First-principles data

With r²SCAN with spin–orbit coupling, we obtain for LiZn2F5 (Cmcm) a SOC-induced valence-band spin splitting of 0.00 meV, a valence-band linear Rashba/Dresselhaus spin-splitting coefficient of 0.00 eV Å, a spin splitting of the conduction band of 0.00 meV and a k-linear conduction-band spin-splitting coefficient of 0.00 eV Å. Calculations on Ca2Ta2O6F (Fd-3m) with r²SCAN yield a density of electronic states at εF of 0.14 per eV per atom. Calculations on CaMg3Ni (Cmmm) with r²SCAN yield a mean atomic volume of 22.2 Å3/atom. Calculations on orthorhombic Pt3Si with r²SCAN yield a first-neighbor distance r(Pt–Si) of 2.35 Å. Calculations on Sc2Ti2O5S2 (I4/mmm) with r²SCAN yield a bulk-to-shear modulus ratio of 2.36, a longitudinal elastic wave velocity (vl) of 8.20 km s⁻¹, a vt of 4.26 km s⁻¹, a Debye sound velocity vD of 4.77 km s⁻¹, a Debye characteristic temperature of 594 K and a minimum lattice thermal conductivity of 1.6 W/m·K. Calculations on Y3ScPd2 (Immm) with r²SCAN yield a real part of the dielectric function at 633 nm of -6.3 and an ε2 at 633 nm of 14. Calculations on SrLa2Ge6 (P6/mmm) with r²SCAN yield a real part of the dielectric function at 633 nm of -9.4 and an ε2 at 633 nm of 20. Calculations on Fe2VGa (P4/mmm) with r²SCAN yield a reflectivity for light of wavelength 450 nm of 57 %, a reflectivity for light of wavelength 550 nm of 56 %, a reflectivity for light of wavelength 633 nm of 59 % and a reflectivity for light of wavelength 650 nm of 59 %. With r²SCAN, we obtain for RaGdSi4N7 (P63mc) a N 2p PDOS per atom integrated over occupied states of 4.5 and a band center ε_2p − E_VBM of occupied N states of -3.10 eV. With r²SCAN, we obtain for Mg2CuAg (P4/mmm) a mean atomic volume of 16.7 Å3/atom. Calculations on V6Ga2Al (P-1) with r²SCAN yield an Al 3p PDOS per atom integrated over occupied states of 2.5 and a centroid of the occupied Al 3p PDOS (EF = 0) of -3.10 eV. Calculations on ScHfZr4Si4 (P4/m) with r²SCAN yield a N(EF) with SOC of 0.61 per eV per atom and a cohesive energy including spin-orbit coupling of 5.99 eV per atom. With r²SCAN, we obtain for Gd5Si4 (Pnma) a σ_abs/V for a small spherical nanoparticle in water at λ = 400–700 nm of 13 μm²/μm³ and a σ_abs/V for a small spherical nanoparticle in water at λ = 700–1350 nm of 4.8 μm²/μm³. Calculations on half-Heusler NbIrGe with r²SCAN yield a pressure coefficient of the band gap dE_g/dP of -3.4 meV/GPa, a computed ∂Eg/∂(ln V) of 0.70 eV, a computed direct band gap deformation potential ∂Eg,dir/∂ln V of 0.37 eV and a bulk modulus of elasticity of 205 GPa. Calculations on RuIr3Cu2B3 (Amm2) with r²SCAN yield a Ru 4d PDOS per atom integrated over occupied states of 7.2, a centroid of the occupied Ru 4d PDOS (EF = 0) of -3.26 eV, an Ir 5d PDOS per atom integrated over occupied states of 7.9, a centroid of the occupied Ir 5d PDOS (EF = 0) of -3.76 eV, a Cu 3d PDOS per atom integrated over occupied states of 9.8 and a centroid of the occupied Cu 3d PDOS (EF = 0) of -2.72 eV. With r²SCAN, we obtain for Ca2Pt4CuGa3 (P-4m2) an unscreened Drude plasma frequency ħω_p of 4.29 eV, a lowest bare plasma energy over all polarisations of 4.21 eV, a lowest plasmon energy of 13.40 eV, a quasi-static Q_LSPR (−ε1/ε2) at 633 nm of 0.44, a solar absorptance αs (opaque) of 36 % and a luminous transmittance of a 10 nm thick film of 28 %. With r²SCAN+U, we obtain for CuMnAsO6 (P-31c) an electric field gradient Vzz at O of -11.7 ×10²¹ V/m², an asymmetry parameter η of the O EFG tensor of 0.38, an O NQCC (absolute value) of 7.23 MHz and a highest nuclear quadrupole resonance frequency of oxygen of 2.11 MHz. Calculations on Na2Ni(CO3)(PO4) (P1) with r²SCAN+U yield a Js of 0.082 T and a DOS spin polarization at EF of 100 %. With r²SCAN+rVV10 shifted to the HSE06 gap, we obtain for C9H10BrNO (Cc) a photon energy at which the direct absorption coefficient reaches 1 μm⁻¹ of 4.11 eV, a computed absorption onset energy minus bandgap of 0.01 eV, a photon energy at which the direct absorption coefficient reaches 10 μm⁻¹ of 4.19 eV, an absorption coefficient at 589 nm from direct transitions of 0.00 per μm and a η_max of an ideal 0.5 μm thick solar cell (direct transitions only) of 0.0 %. Calculations on EuSn3 (Pm-3m) with r²SCAN+U yield an avg. spin mag. moment per Eu (own + induced) of 7.06 Bohr magnetons. Calculations on KMnScTe3 (Cmcm) with r²SCAN+rVV10 yield a largest sphere-integrated spin magnetisation of 4.17 Bohr magnetons. Calculations on La4Bi2S9 (Pnma) with r²SCAN+rVV10 yield a ΔE_hull of 13 meV per atom, a cohesive energy of 5.15 eV per atom, a D_calc of 5.67 g/cm³ and a ΔEf with SOC of -1.793 eV per atom. Calculations on TaFe2Pt9 (P4/mmm) with r²SCAN yield a mean atomic volume of 15.0 Å3/atom. Calculations on NbRh3Ga2 (P4/mmm) with r²SCAN yield a Nb 4d PDOS per atom integrated over occupied states of 4.0, a centroid of the occupied Nb 4d PDOS (EF = 0) of -2.41 eV, a Rh 4d PDOS per atom integrated over occupied states of 8.3, a centroid of the occupied Rh 4d PDOS (EF = 0) of -2.92 eV, a Ga 4s PDOS per atom integrated over occupied states of 1.0 and a centroid of the occupied Ga 4s PDOS (EF = 0) of -7.88 eV.